Computed values

r2SCAN gives ZrAuAl2 (Cmcm) a partial DOS of Zr 4d states at E<sub>F</sub> per eV and Zr atom of 1.35, a partial DOS of Au 5d states at E<sub>F</sub> per eV and Au atom of 0.15 and a partial DOS of Al 3p states at E<sub>F</sub> per eV and Al atom of 0.26.
r2SCAN predicts that Sc<sub>3</sub>Hf<sub>3</sub>MnSb<sub>2</sub> (P-62m) has a partial DOS of Sc 3d states at E<sub>F</sub> per eV and Sc atom of 0.93, a partial DOS of Hf 5d states at E<sub>F</sub> per eV and Hf atom of 1.12, a partial DOS of Mn 3d states at E<sub>F</sub> per eV and Mn atom of 0.53, a partial DOS of Sb 5s states at E<sub>F</sub> per eV and Sb atom of 0.008 and a partial DOS of Sb 5p states at E<sub>F</sub> per eV and Sb atom of 0.12.